Simulation summary

crystal; case; method; remark; result
InGaZnO₄ in the amorphous phase; Ga atom (bonded to 4 O at 1.84 to 1.88 Å), pristine structure from quench run 5; HSE06 on r²SCAN geometries; "such values missed their lab check; a learned potential made the glass"; NQCC C_Q for Ga-71 9.3 MHz
amorphous In-Ga-Zn oxide (In:Ga:Zn = 1:2:1); "Ga atom (bonded to 4 O; 3.19 Å from the defect) at interstitial H (charge -1; as a hydroxyl; nearest metals Zn at 2.5 Å, Zn at 2.5 Å, Zn at 2.5 Å, Ga at 3.2 Å and Ga at 3.2 Å)"; DFT (r2SCAN); "such values missed their lab check; a learned potential made the glass; metals trap two of the electrons, and in HSE06 such forms are almost never as stable as charge +1; includes a lasting rearrangement of the glass"; "NQCC C_Q for Ga-71 10.5 MHz; quadrupolar asymmetry 0.63"
amorphous oxide of Ga and Zn in the atomic ratio 2:1; "Ga atom (with a share of the trapped electrons; neighbours O at 1.88, 1.90 and 1.95 Å; nearest metal Ga at 2.40 Å; 2.98 Å from the defect) at an O vacancy holding one H (charge -1; as H on metal; the missing O was bonded to 3 Ga; nearest metals Ga at 1.9 Å, Ga at 1.9 Å, Ga at 2.3 Å, Zn at 3.2 Å and Ga at 3.3 Å)"; DFT (r2SCAN); "such values missed their lab check; a learned potential made the glass; metals trap two of the electrons, and in HSE06 such forms are almost never as stable as charge +1"; "NQCC C_Q for Ga-71 21.7 MHz; quadrupolar asymmetry 0.49"
Ga₂O₃ in the amorphous phase; "Ga atom (bonded to 5 O; 3.93 Å from the defect) at interstitial H (charge +1; as a hydroxyl; nearest metals Ga at 2.5 Å, Ga at 2.7 Å, Ga at 2.8 Å, Ga at 2.8 Å and Ga at 2.8 Å)"; HSE06 on r²SCAN geometries; "such values missed their lab check; a learned potential made the glass; the sign means little, as η is near 1"; NQCC C_Q for Ga-71 11.4 MHz
amorphous indium gallium zinc oxide with an atomic ratio of In:Ga:Zn = 1:3:2; "Ga atom (bonded to 5 O; to 4 O without the defect; 2.78 Å from the defect) at an O vacancy (charge +2; the missing O was bonded to 1 In, 1 Ga and 1 Zn; nearest metals Zn at 2.4 Å, In at 2.5 Å, Ga at 2.8 Å, Zn at 3.1 Å and Zn at 3.3 Å)"; LAK on r²SCAN geometries; "such values missed their lab check; a learned potential made the glass"; NQCC C_Q for Ga-71 33.6 MHz
amorphous oxide of In and Ga in the atomic ratio 1:2; "Ga atom (bonded to 4 O; to 5 O without the defect; 3.48 Å from the defect) at an O vacancy (charge +2; the missing O was bonded to 1 In and 2 Ga; nearest metals Ga at 1.8 Å, Ga at 2.2 Å, In at 2.7 Å, Ga at 3.5 Å and Ga at 3.5 Å)"; LAK on r²SCAN geometries; "such values missed their lab check; a learned potential made the glass; includes a lasting rearrangement of the glass; the sign means little, as η is near 1"; NQCC C_Q for Ga-71 -30.7 MHz
amorphous In-Ga-Zn oxide (In:Ga:Zn = 2:1:2); "Ga atom (bonded to 4 O; to 5 O without the defect; 2.43 Å from the defect) at an O vacancy holding one H (charge +1; as H on metal; the missing O was bonded to 2 In, 1 Ga and 1 Zn; nearest metals Zn at 1.9 Å, In at 2.2 Å, Ga at 2.4 Å, In at 2.6 Å and Zn at 3.1 Å)"; LAK on r²SCAN geometries; "such values missed their lab check; a learned potential made the glass"; NQCC C_Q for Ga-71 -25.1 MHz
amorphous indium gallium zinc oxide with an atomic ratio of In:Ga:Zn = 3:1:2; "Ga atom (bonded to 4 O; 3.33 Å from the defect) at an O vacancy (charge +2; the missing O was bonded to 4 In; nearest metals In at 2.0 Å, In at 2.3 Å, In at 2.4 Å, In at 2.4 Å and Ga at 3.3 Å)"; LAK on r²SCAN geometries; "such values missed their lab check; a learned potential made the glass; includes a lasting rearrangement of the glass"; NQCC C_Q for Ga-71 15.5 MHz
amorphous indium gallium zinc oxide with an atomic ratio of In:Ga:Zn = 3:2:1; "Ga atom (bonded to 4 O; 3.58 Å from the defect) at an O vacancy holding one H (charge -1; as H on metal; the missing O was bonded to 2 In and 2 Ga; nearest metals In at 2.0 Å, In at 2.3 Å, Ga at 2.3 Å, Ga at 2.3 Å and In at 2.9 Å)"; LAK on r²SCAN geometries; "such values missed their lab check; a learned potential made the glass; it may ionize in a larger cell; metals trap two of the electrons, and in HSE06 such forms are almost never as stable as charge +1"; NQCC C_Q for Ga-71 25.0 MHz
amorphous indium gallium zinc oxide with an atomic ratio of In:Ga:Zn = 4:2:3; "Ga atom (bonded to 4 O; 3.63 Å from the defect) at an O vacancy holding one H (charge -1; as H on metal; the missing O was bonded to 2 In and 2 Zn; nearest metals In at 2.1 Å, Zn at 2.2 Å, Zn at 2.3 Å, In at 2.4 Å and In at 2.8 Å)"; DFT (r2SCAN); "such values missed their lab check; a learned potential made the glass; it may ionize in a larger cell; metals trap two of the electrons, and in HSE06 such forms are almost never as stable as charge +1"; "NQCC C_Q for Ga-71 14.8 MHz; quadrupolar asymmetry 0.68"
amorphous oxide of Ga and Zn in the atomic ratio 1:5; "Ga atom (bonded to 4 O; 3.55 Å from the defect) at interstitial H (charge -1; as H on metal; nearest metals Zn at 1.6 Å, Zn at 1.8 Å, Zn at 1.9 Å, Zn at 3.3 Å and Zn at 3.4 Å)"; DFT (r2SCAN); "such values missed their lab check; a learned potential made the glass; usually not the lowest form at this charge"; "NQCC C_Q for Ga-71 -22.5 MHz; quadrupolar asymmetry 0.44"
amorphous indium gallium zinc oxide with an atomic ratio of In:Ga:Zn = 2:3:1; "Ga atom (bonded to 5 O; 3.93 Å from the defect) at an O vacancy holding one H (charge +1; as H on metal; the missing O was bonded to 2 In and 1 Ga; nearest metals Ga at 1.7 Å, In at 2.1 Å, In at 3.3 Å, In at 3.5 Å and Ga at 3.6 Å)"; LAK on r²SCAN geometries; "such values missed their lab check; a learned potential made the glass"; NQCC C_Q for Ga-71 14.1 MHz
amorphous Ga-Zn oxide (Ga:Zn = 5:1); Ga atom (bonded to 4 O at 1.84 to 1.91 Å), defect-free, quenched sample 2; HSE06 on r²SCAN geometries; "such values missed their lab check; a learned potential made the glass"; NQCC C_Q for Ga-71 35.9 MHz
amorphous In-Ga-Zn oxide (In:Ga:Zn = 10:1:1); "Ga atom (bonded to 4 O; 3.38 Å from the defect) at an O vacancy holding two H (charge 0; as two H on metals; the missing O was bonded to 3 In; nearest metals In at 1.7 Å, In at 2.3 Å, In at 2.3 Å, In at 3.1 Å and In at 3.6 Å)"; LAK on r²SCAN geometries; "such values missed their lab check; a learned potential made the glass"; NQCC C_Q for Ga-71 -10.1 MHz